{"compound": "non-crystalline In–Ga–Zn oxide with [In]:[Ga]:[Zn] = 1:2:1", "system": "In atom (bonded to 6 O; 3.54 Å from the defect) at an O vacancy holding two H (charge 0; as two H on metals; the missing O was bonded to 1 Ga and 3 Zn; nearest metals Zn at 1.7 Å, Zn at 1.9 Å, Zn at 1.9 Å, Ga at 2.4 Å and In at 3.5 Å)", "method": "HSE06 on r²SCAN geometries", "remark": "such values missed their lab check, which had only other elements; a learned potential made the glass; includes a lasting rearrangement of the glass", "¹¹⁵In C_Q [MHz]": 115}
{"compound": "non-crystalline In–Ga–Zn oxide with [In]:[Ga]:[Zn] = 1:3:2", "system": "In atom (bonded to 4 O and 2 H; to 5 O without the defect; 1.83 Å from the defect) at an O vacancy holding two H (charge 0; as two H on metals; the missing O was bonded to 2 In and 1 Ga; nearest metals In at 1.8 Å, Ga at 1.8 Å, In at 2.3 Å, Ga at 3.1 Å and Ga at 3.2 Å)", "method": "LAK on r²SCAN geometries", "remark": "such values missed their lab check, which had only other elements; a learned potential made the glass", "¹¹⁵In C_Q [MHz]": 254}